According to transition-state theory on HSE06-D3(BJ)//r²SCAN+rVV10, (2,4-dimethylpentadienyl)(ethylcyclopentadienyl)ruthenium adsorbed on a full inhibitor layer of bis(dimethylamino)dimethylsilane (bound by SiMe2(NMe2)2 + H* → SiC4H12N* + C2H7N; 2.1 per nm²), less one molecule per cell, on OH-terminated amorphous SiO2 (4.1 OH nm⁻²) (A = 1.45 nm² per cell) (remark: not checked against measurements; one patch of a glass that a learned potential made; the reference layer relaxed to a lower form; the slab has a lower form; with estimated vibrations) has a Arrhenius activation energy of molecular desorption (250 °C) of 0.85 eV, a log10 of the rate constant of molecular desorption in s⁻¹ (150 °C) of 8.7, a log10 of the rate constant of molecular desorption in s⁻¹ (250 °C) of 10.7 and a log10 of the rate constant of molecular desorption in s⁻¹ (350 °C) of 12.0.
According to transition-state theory on ωB97M-V//r²SCAN+rVV10, butylamine adsorbed on amorphous Si3N4 with 4.3 NH2 and 4.3 NH per nm² (1.16 nm² cell) (remark: not checked against measurements; one patch of a glass that a learned potential made; the slab has a lower form) has a Arrhenius activation energy of molecular desorption (250 °C) of 0.78 eV, a log10 of the rate constant of molecular desorption in s⁻¹ (150 °C) of 9.2, a log10 of the rate constant of molecular desorption in s⁻¹ (250 °C) of 10.9, a log10 of the rate constant of molecular desorption in s⁻¹ (350 °C) of 12.1 and a log10 of the rate constant of molecular desorption in s⁻¹ (450 °C) of 13.0.